crystal  system  functional  remark  result
amorphous In-Ga-Zn oxide (In:Ga:Zn = 2:1:3)  O atom (bonded to 1 In and 3 Zn at 1.94 to 2.12 Å), defect-free, quenched sample 1  LAK on r2SCAN geometries  such values missed their lab check; a learned potential made the glass  quadrupole coupling C_Q of ¹⁷O 3.69 MHz
amorphous InZnO_x (In/Zn = 2/1)  O atom (bonded to 3 In and 1 Zn; 2.79 Å from the defect) at interstitial H (charge -1; as H on metal; nearest metals In at 1.8 Å, In at 1.9 Å, Zn at 2.9 Å, In at 3.0 Å and Zn at 3.4 Å)  HSE06 on r2SCAN geometries  such values missed their lab check; a learned potential made the glass; usually not the lowest form at this charge  quadrupole coupling C_Q of ¹⁷O -2.84 MHz
a-In–Ga–Zn–O with cation ratio In:Ga:Zn = 4:2:3  O atom (bonded to 2 In and 2 Ga; 2.98 Å from the defect) at an O vacancy holding one H (charge +1; as H on metal; the missing O was bonded to 3 In and 1 Zn; nearest metals In at 2.1 Å, In at 2.3 Å, Zn at 2.3 Å, In at 2.4 Å and Zn at 3.2 Å)  DFT (r2SCAN)  such values missed their lab check; a learned potential made the glass  quadrupole coupling C_Q of ¹⁷O 3.04 MHz; field-gradient asymmetry η 0.58
amorphous form of Ga₂O₃  O atom (bonded to 3 Ga at 1.84 to 1.95 Å), defect-free quenched configuration #1  LAK on r2SCAN geometries  such values missed their lab check; a learned potential made the glass  quadrupole coupling C_Q of ¹⁷O 5.21 MHz
InGaZnO₄ (amorphous, low density, 4.75 g/cm³)  O atom (bonded to 2 In and 1 Ga; 1.81 Å from the defect) at interstitial H (charge -1; as a hydroxyl; nearest metals Ga at 2.4 Å, Ga at 2.5 Å, Zn at 2.5 Å, Zn at 3.2 Å and In at 3.4 Å)  DFT (r2SCAN)  such values missed their lab check; a learned potential made the glass; metals trap two of the electrons, and in HSE06 such forms are almost never as stable as charge +1; includes a lasting rearrangement of the glass; the sign means little, as η is near 1  quadrupole coupling C_Q of ¹⁷O 2.66 MHz; field-gradient asymmetry η 0.97
amorphous form of In₂O₃  O atom (bonded to 3 In; 2.87 Å from the defect) at an O vacancy (charge +2; the missing O was bonded to 3 In; nearest metals In at 2.2 Å, In at 2.4 Å, In at 2.6 Å, In at 3.2 Å and In at 3.6 Å)  DFT (r2SCAN)  such values missed their lab check; a learned potential made the glass  quadrupole coupling C_Q of ¹⁷O 5.19 MHz; field-gradient asymmetry η 0.61
amorphous InZnO_x (In/Zn = 1/1)  O atom (bonded to 3 In and 1 Zn; 3.03 Å from the defect) at interstitial H (charge +1; as a hydroxyl; nearest metals Zn at 2.4 Å, In at 2.5 Å, Zn at 2.6 Å, In at 2.7 Å and Zn at 2.7 Å)  LAK on r2SCAN geometries  such values missed their lab check; a learned potential made the glass; includes a lasting rearrangement of the glass; the sign means little, as η is near 1  quadrupole coupling C_Q of ¹⁷O 2.73 MHz
amorphous In-Ga oxide (In:Ga = 3:1)  O atom (bonded to 3 In and 1 Ga; to 2 In and 1 Ga without the defect; 2.70 Å from the defect) at an O vacancy (charge +2; the missing O was bonded to 4 In and 1 Ga; nearest metals Ga at 2.2 Å, In at 2.2 Å, In at 2.4 Å, In at 2.5 Å and In at 2.6 Å)  HSE06 on r2SCAN geometries  such values missed their lab check; a learned potential made the glass; includes a lasting rearrangement of the glass  quadrupole coupling C_Q of ¹⁷O 2.87 MHz
amorphous In-Ga-Zn oxide (In:Ga:Zn = 3:1:2)  O atom (bonded to 1 In, 1 Ga and 2 Zn; 2.68 Å from the defect) at an O vacancy holding two H (charge +2; as one H on metal and a hydroxyl; the missing O was bonded to 1 In, 1 Ga and 2 Zn; nearest metals Zn at 1.7 Å, Ga at 2.0 Å, Zn at 2.1 Å, In at 3.0 Å and Ga at 3.4 Å)  LAK on r2SCAN geometries  such values missed their lab check; a learned potential made the glass; includes a lasting rearrangement of the glass  quadrupole coupling C_Q of ¹⁷O 2.49 MHz
amorphous In-Ga-Zn oxide (In:Ga:Zn = 5:1:6)  O atom (bonded to 2 In and 2 Zn; 2.86 Å from the defect) at interstitial H (charge -1; as a hydroxyl; nearest metals In at 2.2 Å, Zn at 2.4 Å, Zn at 2.5 Å, In at 2.5 Å and In at 2.9 Å)  LAK on r2SCAN geometries  such values missed their lab check; a learned potential made the glass; metals trap two of the electrons, and in HSE06 such forms are almost never as stable as charge +1; includes a lasting rearrangement of the glass  quadrupole coupling C_Q of ¹⁷O 4.24 MHz
amorphous InGaO_x (In/Ga = 1/1)  O atom (bonded to 1 In and 2 Ga; 3.72 Å from the defect) at interstitial H (charge -1; as H on metal; nearest metals Ga at 1.7 Å, In at 2.0 Å, Ga at 3.3 Å, In at 3.3 Å and In at 3.4 Å)  DFT (r2SCAN)  such values missed their lab check; a learned potential made the glass; usually not the lowest form at this charge  quadrupole coupling C_Q of ¹⁷O 4.96 MHz; field-gradient asymmetry η 0.37
amorphous In-Ga-Zn oxide (In:Ga:Zn = 10:1:1)  O atom (bonded to 2 In and 1 Ga; to 3 In and 1 Ga without the defect; 2.27 Å from the defect) at an O vacancy (charge 0; the missing O was bonded to 2 In and 1 Ga; nearest metals In at 1.7 Å, In at 1.8 Å, Ga at 2.2 Å, In at 3.6 Å and Zn at 3.8 Å)  HSE06 on r2SCAN geometries  such values missed their lab check; a learned potential made the glass; it may ionize in a larger cell  quadrupole coupling C_Q of ¹⁷O 5.73 MHz
a-In–Ga–Zn–O with cation ratio In:Ga:Zn = 2:1:1  O atom (bonded to 3 In; 3.23 Å from the defect) at an O vacancy (charge 0; the missing O was bonded to 4 In; nearest metals In at 1.7 Å, In at 1.9 Å, In at 2.4 Å, In at 2.7 Å and In at 3.6 Å)  HSE06 on r2SCAN geometries  such values missed their lab check; a learned potential made the glass  quadrupole coupling C_Q of ¹⁷O 4.56 MHz
amorphous InGaO_x (In/Ga = 1/5)  O atom (bonded to 1 In and 2 Ga; 3.01 Å from the defect) at an O vacancy holding one H (charge +1; as H on metal; the missing O was bonded to 1 In and 3 Ga; nearest metals Ga at 2.0 Å, In at 2.3 Å, Ga at 2.4 Å, Ga at 2.9 Å and In at 3.6 Å)  HSE06 on r2SCAN geometries  such values missed their lab check; a learned potential made the glass  quadrupole coupling C_Q of ¹⁷O 5.59 MHz
amorphous InZnO_x (In/Zn = 1/3)  O atom (bonded to 1 In and 3 Zn; 2.82 Å from the defect) at an O vacancy (charge 0; the missing O was bonded to 2 In and 2 Zn; nearest metals In at 1.7 Å, Zn at 2.3 Å, In at 2.5 Å, Zn at 2.6 Å and Zn at 3.1 Å)  LAK on r2SCAN geometries  such values missed their lab check; a learned potential made the glass; it may ionize in a larger cell; includes a lasting rearrangement of the glass  quadrupole coupling C_Q of ¹⁷O 1.80 MHz
amorphous In-Ga oxide (In:Ga = 2:1)  O atom (of a hydroxyl; neighbours In at 2.17 Å (which has 6 O), In at 2.21 Å (6 O), In at 2.34 Å (6 O); H at 1.007 Å; 1.01 Å from the defect) at interstitial H (charge -1; as a hydroxyl; nearest metals In at 2.4 Å, In at 2.6 Å, In at 2.7 Å, In at 2.8 Å and Ga at 3.1 Å)  LAK on r2SCAN geometries  such values missed their lab check; a learned potential made the glass; metals trap two of the electrons, and in HSE06 such forms are almost never as stable as charge +1  quadrupole coupling C_Q of ¹⁷O -4.08 MHz; field-gradient asymmetry η 0.61
a-In–Ga–Zn–O with cation ratio In:Ga:Zn = 1:3:6  O atom (bonded to 1 Ga and 2 Zn; to 1 Ga and 3 Zn without the defect; 3.01 Å from the defect) at interstitial H (charge -1; as a hydroxyl; nearest metals Zn at 2.5 Å, Zn at 2.6 Å, In at 2.7 Å, Ga at 3.0 Å and Zn at 3.0 Å)  HSE06 on r2SCAN geometries  such values missed their lab check; a learned potential made the glass; it may ionize in a larger cell; metals trap two of the electrons, and in HSE06 such forms are almost never as stable as charge +1; includes a lasting rearrangement of the glass  quadrupole coupling C_Q of ¹⁷O 4.33 MHz
amorphous In-Ga-Zn oxide (In:Ga:Zn = 1:1:2)  O atom (bonded to 1 In, 1 Ga and 1 Zn at 1.83 to 2.07 Å), defect-free, quenched sample 3  LAK on r2SCAN geometries  such values missed their lab check; a learned potential made the glass  quadrupole coupling C_Q of ¹⁷O 4.92 MHz
amorphous InGaO_x (In/Ga = 1/2)  O atom (bonded to 3 Ga; 3.10 Å from the defect) at interstitial H (charge +1; as a hydroxyl; nearest metals Ga at 2.5 Å, Ga at 2.6 Å, In at 2.7 Å, Ga at 2.7 Å and In at 2.9 Å)  LAK on r2SCAN geometries  such values missed their lab check; a learned potential made the glass; includes a lasting rearrangement of the glass  quadrupole coupling C_Q of ¹⁷O 5.39 MHz
a-In–Ga–Zn–O with cation ratio In:Ga:Zn = 1:4:1  O atom (bonded to 2 Ga and 2 Zn; 3.86 Å from the defect) at interstitial H (charge -1; as H on metal; nearest metals In at 1.9 Å, In at 2.0 Å, Zn at 2.8 Å, In at 2.9 Å and Ga at 3.2 Å)  DFT (r2SCAN)  such values missed their lab check; a learned potential made the glass; usually not the lowest form at this charge  quadrupole coupling C_Q of ¹⁷O 2.63 MHz; field-gradient asymmetry η 0.46
a-In–Ga–Zn–O with cation ratio In:Ga:Zn = 1:2:1  O atom (bonded to 3 In and 1 Zn; 2.78 Å from the defect) at interstitial H (charge -1; as a hydroxyl; nearest metals In at 2.5 Å, In at 2.6 Å, In at 2.6 Å, Ga at 2.9 Å and In at 3.0 Å)  HSE06 on r2SCAN geometries  such values missed their lab check; a learned potential made the glass; it may ionize in a larger cell; metals trap two of the electrons, and in HSE06 such forms are almost never as stable as charge +1; includes a lasting rearrangement of the glass  quadrupole coupling C_Q of ¹⁷O 2.23 MHz
amorphous In-Zn oxide (In:Zn = 1:2)  O atom (bonded to 2 In and 2 Zn; 3.66 Å from the defect) at interstitial H (charge +1; as a hydroxyl; nearest metals Zn at 2.5 Å, Zn at 2.5 Å, In at 2.7 Å, In at 2.9 Å and Zn at 3.1 Å)  HSE06 on r2SCAN geometries  such values missed their lab check; a learned potential made the glass; includes a lasting rearrangement of the glass; the sign means little, as η is near 1  quadrupole coupling C_Q of ¹⁷O 1.94 MHz
a-In–Ga–Zn–O with cation ratio In:Ga:Zn = 3:1:1  O atom (bonded to 2 Ga and 1 Zn; 3.70 Å from the defect) at interstitial H (charge -1; as a hydroxyl; nearest metals Ga at 2.5 Å, In at 2.7 Å, In at 3.0 Å, In at 3.0 Å and In at 3.3 Å)  DFT (r2SCAN)  such values missed their lab check; a learned potential made the glass; it may ionize in a larger cell; metals trap two of the electrons, and in HSE06 such forms are almost never as stable as charge +1; includes a lasting rearrangement of the glass  quadrupole coupling C_Q of ¹⁷O 4.86 MHz; field-gradient asymmetry η 0.46
amorphous In-Ga-Zn oxide (In:Ga:Zn = 1:3:2)  O atom (bonded to 1 In and 3 Zn; 2.99 Å from the defect) at an O vacancy (charge 0; the missing O was bonded to 1 In, 1 Ga and 1 Zn; nearest metals Ga at 1.4 Å, Zn at 1.6 Å, In at 2.4 Å, Ga at 3.1 Å and In at 3.4 Å)  DFT (r2SCAN)  such values missed their lab check; a learned potential made the glass  quadrupole coupling C_Q of ¹⁷O -1.92 MHz; field-gradient asymmetry η 0.82
a-In–Ga–Zn–O with cation ratio In:Ga:Zn = 2:2:1  O atom (bonded to 1 In and 2 Ga; 3.57 Å from the defect) at interstitial H (charge +1; as a hydroxyl; nearest metals Zn at 2.4 Å, Zn at 2.6 Å, In at 2.7 Å, In at 2.7 Å and In at 2.8 Å)  HSE06 on r2SCAN geometries  such values missed their lab check; a learned potential made the glass  quadrupole coupling C_Q of ¹⁷O 5.71 MHz
a-In–Ga–Zn–O with cation ratio In:Ga:Zn = 4:1:1  O atom (bonded to 2 In and 1 Ga; to 2 In, 1 Ga and 1 Zn without the defect; 2.61 Å from the defect) at an O vacancy holding one H (charge -1; as H on metal; the missing O was bonded to 2 In, 1 Ga and 1 Zn; nearest metals Zn at 1.8 Å, In at 1.8 Å, Zn at 2.5 Å, In at 2.7 Å and In at 3.5 Å)  LAK on r2SCAN geometries  such values missed their lab check; a learned potential made the glass; it may ionize in a larger cell; metals trap two of the electrons, and in HSE06 such forms are almost never as stable as charge +1  quadrupole coupling C_Q of ¹⁷O 4.46 MHz
amorphous InZnO_x (In/Zn = 5/1)  O atom (bonded to 3 In at 2.08 to 2.19 Å), defect-free quenched configuration #2  HSE06 on r2SCAN geometries  such values missed their lab check; a learned potential made the glass  quadrupole coupling C_Q of ¹⁷O 4.42 MHz
amorphous InZnO_x (In/Zn = 1/5)  O atom (bonded to 1 In and 3 Zn; 3.50 Å from the defect) at interstitial H (charge +1; as a hydroxyl; nearest metals Zn at 2.4 Å, In at 2.8 Å, Zn at 2.8 Å, Zn at 2.8 Å and In at 2.9 Å)  LAK on r2SCAN geometries  such values missed their lab check; a learned potential made the glass; includes a lasting rearrangement of the glass  quadrupole coupling C_Q of ¹⁷O 4.71 MHz